[RPBE//rev-vdW-DF2] reaction 3/4 CoSi(s) + SiH3Cl(g) → 3/4 CoSi2(s) + 1/4 SiCl4(g) + 3/2 H2(g) (remark: not checked against measurements): electronic reaction energy = -0.12 eV, reaction free energy with each gas at 1 bar (200 °C) = -0.45 eV, reaction free energy with each gas at 1 bar (300 °C) = -0.51 eV, reaction free energy with each gas at 1 bar (400 °C) = -0.57 eV
[r2SCAN] beta-Ga2O3, Co_Ga center, charge-neutral, on the Ga(oct) sublattice: on-site force constant of Co (softest direction) = 25.1 eV/Å², on-site force constant of Co (intermediate direction) = 28.9 eV/Å², on-site force constant of Co (stiffest direction) = 29.2 eV/Å²
[harmonic transition-state theory on r2SCAN+rVV10//rev-vdW-DF2] loss of one I atom from adsorbed AlH(CH3)2I to the surface, forming AlH(CH3)2* and I*, on Al-terminated Al3Ta(110) (remark: the same calculation in rev-vdW-DF2 missed its lab check on barriers; the barrier may be too low, as DFT didn't follow the whole path): log10 of the forward rate constant in s⁻¹ (200 °C) = 8.8, log10 of the forward rate constant in s⁻¹ (300 °C) = 9.4, log10 of the forward rate constant in s⁻¹ (400 °C) = 9.7, log10 of the backward rate constant in s⁻¹ (300 °C, per site at unit coverages) = 5.7
[r2SCAN+rVV10] methyl-functionalized amorphous SiO2 (model of SiOCH) with 2.8 Si-CH3/nm² and 1.4 OH/nm², reaction aniline → NHPh* + H* (by N-H scission, opening one of the surface's Si-O bonds), surface cell area 1.45 nm² (remark: not checked against measurements; one patch of a glass that a learned potential made; the slab may have a lower form): reaction energy (from the separated reactants to the adsorbed products) = -0.54 eV
[rev-vdW-DF2] N substituting for one Ti atom at a depth of 5.1 Å in Si/Ti-terminated Ti5Si3(0001), N does not stay on-site when relaxed: height of N above the clean surface's top atoms = -3.75 Å, displacement of N from the lattice site = 2.40 Å, distance from N to the nearest Ti = 2.06 Å, Bader charge of N = -1.59 e, largest displacement of a host atom = 0.15 Å
[binary-encounter-Bethe (BEB) theory on Hartree-Fock orbitals with an ωB97M-V threshold] gaseous FeCl2(CO)4, name: tetracarbonyldichloroiron (remark: not checked against measurements; Hartree-Fock's electronic state may differ from DFT's): peak total electron-impact ionization cross section = 20.3 Å², electron energy at the peak of the ionization cross section = 83 eV
[RPBE + a Boltzmann size-effect model] C49 HfSi2, orientation-averaged, single crystal, diffuse surface scattering (p = 0) (remark: not checked against measurements; its bulk resistivity comes from a calculation that missed its lab check): square-wire resistivity at 295 K (5 nm wide) = 75.5 μΩ cm, square-wire resistivity at 295 K (10 nm wide) = 49.1 μΩ cm, square-wire resistivity at 295 K (20 nm wide) = 35.7 μΩ cm, square-wire resistivity at 295 K (50 nm wide) = 27.8 μΩ cm
[ωB97M-V//ωB97X-D3(BJ)] gaseous Co(allyl)(CO), name: (allyl)(carbonyl)cobalt (remark: not checked against measurements; not a one-electron transition, so may not be a spectrum's first strong band): anion vertical detachment energy = 1.44 eV
[LC-ωPBE-D3(BJ)/SMD//B3LYP-D4 with no outer waters and a literature proton hydration energy] aqueous ligand substitution [TaCl(OH)4(H2O)] + H⁺ + Cl⁻ → [TaCl2(OH)3(H2O)] + H2O (remark: not checked against measurements, and ωB97M-V/SMD's mean absolute error on binding constants is 8.1 log units): log10 of the equilibrium constant at 25 °C = 5.8
[ωB97M-V//ωB97X-D3(BJ)] gas-phase dissociation WCl5(OMe2)⁺ → WCl5⁺ + Me2O (remark: not checked against measurements; far from the other functionals): dissociation energy at 0 K = 1.40 eV
[harmonic transition-state theory on rev-vdW-DF2] BCl* + H* -> HCl* + B* step on the Ru(0001) slab (remark: this method missed its lab check on barriers; only an estimate, as no saddle converged): log10 of the forward rate constant in s⁻¹ (200 °C, per site at unit coverages) = -7.3, log10 of the forward rate constant in s⁻¹ (300 °C, per site at unit coverages) = -3.6, log10 of the forward rate constant in s⁻¹ (400 °C, per site at unit coverages) = -1.0, log10 of the backward rate constant in s⁻¹ (300 °C, per site at unit coverages) = 10.1
[CCSD(T)//ωB97X-D3(BJ)] gas-phase dissociative ionization e⁻ + BiMe2 → BiMe + CH3⁺ + 2 e⁻ (remark: not checked against measurements): thermochemical threshold energy at 0 K = 11.51 eV
[LDA] Hf0.5Zr0.5O2 in the tetragonal P42/nmc structure with Co replacing 6.25% of the cations, charge-balanced by vacancies on 3.12% of the O sites, zero external stress, random alloy modelled by one Hf15Zr15Co2O62 SQS (remark: the same calculation in r2SCAN+rVV10 missed its lab check): energy relative to the polar Pca21 phase = -8.6 meV per formula unit
[r2SCAN] anatase TiO2 (I41/amd), N on O's site, charge -1: Bader charge of O (one atom 4.0 Å from the defect's centre) = -1.16 e, Bader charge of Ti (mean over 2 atoms 4.3 Å from the defect's centre) = 2.32 e
[RPBE//r2SCAN+rVV10] SrF2(111), reaction Sr(CH3)* + F* + CH4(g) → Sr(CH3)2* + HF(g) at a top Sr atom (originally bonded to 7 F), 1.29 nm² cell (remark: not checked against measurements): reaction energy of the ligand's uptake = 3.25 eV
[a collision-limit estimate on ωB97M(2)//PBE0-D3(BJ) with Lindemann falloff] gas-phase reaction HfCpCl3 → HfCpCl2 + Cl (remark: not checked against measurements): log10 of an upper bound on the rate constant in s⁻¹ (300 °C, in 100 Pa of N2) = -26.5
[HSE06] Hf3Te2 (I4/mmm), r2SCAN-optimized geometry (remark: without dispersion, so weakly bound layers or chains may lie too far apart): ballistic conductance per area (across the (001) plane) = 0.0656 ×10¹⁵ S/m², ballistic conductance per area (across the (100) plane) = 0.333 ×10¹⁵ S/m², ballistic conductance per area (across the (110) plane) = 0.322 ×10¹⁵ S/m², ballistic conductance per area (across the (101) plane) = 0.327 ×10¹⁵ S/m², ballistic conductance per area (across the (111) plane) = 0.320 ×10¹⁵ S/m²
[PBEsol ΔSCF on r2SCAN+rVV10 geometries] clean TiN(100), N atom (bonded to 2 C and Si) of intact adsorbed SiH3(NiPr2), coverage 0.86 × 10¹⁴ cm⁻² (remark: its lab check passed, but had no case like this; the hole is probably overscreened in this small cell): core-level N 1s binding energy (from the Fermi level, calibrated to one measured line) = 399.30 eV, core-level N 1s binding-energy shift (relative to the substrate's own line) = 1.86 eV
[HSE06] 4H-CSi (P6_3mc), Na_C center, site 2b, first coordination shell 4 × Si, average site–Si distance 1.88 Å: distance from the Na atom to its nearest neighbour, Si (charge 0) = 2.35 Å, displacement of the Na atom from the lattice site (charge 0) = 0.94 Å, distance from the Na atom to its nearest neighbour, C (charge -1) = 2.35 Å, displacement of the Na atom from the lattice site (charge -1) = 0.92 Å
[rev-vdW-DF2 on r2SCAN+rVV10 geometries] one Ti adatom on free-standing monolayer h-BN with a four-atom hole (one N and its three neighbours) whose 6 rim atoms are replaced by O (remark: not checked against measurements): barrier to pass through the sheet from where it lands = 0.09 eV
[transition-state theory on r2SCAN+rVV10] Si4O5N2 in the amorphous state, reaction Si-N + H2O → Si-OH + H-N of one molecule with one Si-N bond, one bond picked for low TS energy, r = 1.75 Å, attacked Si coordination: 2 O + 2 N, leaving N coordination: 3 Si (115°, 129° to the bond) (remark: not checked against measurements; a learned potential made the glass; the attacked bond doesn't fully break; no tunnelling or back reaction): log10 of the prefactor in s⁻¹ (including the zero-point term, 25 °C) = 14.4, log10 of the rate constant in s⁻¹ (once the molecule is beside the bond, 400 °C) = 8.8, log10 of the rate per bond in s⁻¹ (in equilibrium with the gas at 1 bar, 400 °C) = 5.0, log10 of the prefactor in s⁻¹ (including the zero-point term, 400 °C) = 13.3, log10 of the rate constant in s⁻¹ (once the molecule is beside the bond, 900 °C) = 10.4, log10 of the rate per bond in s⁻¹ (in equilibrium with the gas at 1 bar, 900 °C) = 5.0
[r2SCAN-D4//ωB97X-D3(BJ)] gaseous RuCl(NH2), name: amidochlororuthenium (remark: not checked against measurements; not a one-electron transition, so may not be a spectrum's first strong band): anion vertical detachment energy = 1.83 eV
[r2SCAN] tetragonal PbTiO3 (P4mm), interstitial Ru: Bader charge of the Ru atom (defect charge +4) = 1.56 e, Bader charge of the Ru atom (defect charge +1) = 0.67 e, Bader charge of the Ru atom (defect charge 0) = 0.46 e
[r2SCAN] m-O2Zr, C_O-Si_Zr associate, charge +2, at a 3-fold site of O, C1 symmetry, local vibrational mode: the highest of 2 (remark: its lab check passed, but had no case like this): harmonic wavenumber = 1032 cm-1, harmonic wavenumber (¹³C in place of ¹²C at the defect's C) = 1006 cm-1, harmonic wavenumber (³⁰Si in place of ²⁸Si at the defect's Si) = 1030 cm-1, harmonic wavenumber (¹⁸O in place of ¹⁶O at an O 1.42 Å from the defect's C) = 1023 cm-1
[r2SCAN+rVV10] clean (110) facet of Mo, reaction MoO2Cl2 → MoO2Cl* + Cl* at a full inhibitor layer of 1-hexyne (bound by BuCCH → C6H9* + ½ H2; 5.9 per nm²), surface cell area 1.54 nm² (remark: not checked against measurements; the inhibitors move aside, over an unknown barrier; the top may be a constrained point on the way into the layer): transition-state energy (relative to the separated reactants) = 1.77 eV
[dielectric-dependent range-separated hybrid r2SCAN] substitutional Ag on the W site in freestanding 2H-WS2 monolayer (remark: a charge is only barely stable; such values missed their lab check): transition level above valence band (-1/-2) = 2.89 eV, transition level below conduction band (-1/-2) = 0.04 eV, transition level relative to the vacuum level (-1/-2) = -3.54 eV
[r2SCAN] non-crystalline In-Ga oxide of metal composition In:Ga = 3:1, In atom (bonded to 7 O; to 5 O without the defect; 3.86 Å from the defect) at interstitial H (charge -1; as H on metal; nearest metals In at 1.8 Å, In at 2.0 Å, Ga at 3.3 Å, Ga at 3.4 Å and Ga at 3.5 Å) (remark: not checked against measurements; a learned potential made the glass; usually not the lowest form at this charge; includes a lasting rearrangement of the glass; without the cell's charged background, about 0.2 eV higher per unit of positive charge; with the core hole its sign may differ): initial-state In 1s binding-energy shift (relative to its element's mean in the defect-free film) = 0.05 eV, initial-state In 1s binding-energy shift (relative to the same atom without the defect) = -0.30 eV
[HSE06 ΔSCF on r2SCAN geometries] C-type O3Y2, Zr_Y center, charge +1, on the Y site with 6 O at 2.25 to 2.33 Å, atom: Y with 6 O at 2.25 to 2.37 Å, 3.5 Å from the defect (remark: such values missed their lab check, which had only other elements): core-level Y 3d binding-energy shift (relative to the same site in the perfect crystal) = 0.37 eV, core-level Y 3d binding-energy shift (relative to the mean over Y's sites in the perfect crystal) = 0.45 eV
[HSE06] substitutional Au on the Se site in freestanding 2H-MoSe2 monolayer (remark: such sites, shapes and spins missed their lab check): net spin moment (charge -1) = 2 μB, distance from the Au atom to its nearest neighbour, Mo (charge -1) = 2.75 Å, Bader charge of the Au atom (charge -1) = -0.31 e
[r2SCAN-D4/SMD//B3LYP-D4 with no outer waters] aqueous conversion of [La(HO2)2(H2O)5]⁺ (distorted tricapped trigonal prismatic, singlet, ligand bound by 2 O and 2 OH, protonated at coordinated O ×2) to [La(HO2)2(H2O)4]⁺ (dodecahedral, singlet, ligand bound by 2 O and 2 OH, protonated at coordinated O ×2), balanced by liquid water; ligand, in any protonation state: peroxide (remark: not checked against measurements): standard Gibbs energy change at 25 °C = -2.2 kJ/mol
[HSE06//r2SCAN+rVV10] originally bare GaN(10-10) in which 3.0 N per nm² were replaced by 3 Cl apiece, 0.99 nm² supercell (remark: a rebuilt layer, which a real surface needn't reach): highest occupied level of the slab's upper half (relative to vacuum) = -6.84 eV, lowest unoccupied level of the slab's upper half (relative to vacuum) = -3.45 eV
[ωB97X-D3(BJ)] gaseous IrF3(OH), name: trifluoro(hydroxo)iridium: Hirshfeld charge on the Ir atom = 0.64 e, least positive Hirshfeld charge on one F atom = -0.20 e, most positive Hirshfeld charge on one F atom = -0.17 e, Hirshfeld charge on the hydroxo ligand = -0.05 e, Hirshfeld spin population on the Ir atom = 2.07, lowest Hirshfeld spin population on one F atom = 0.19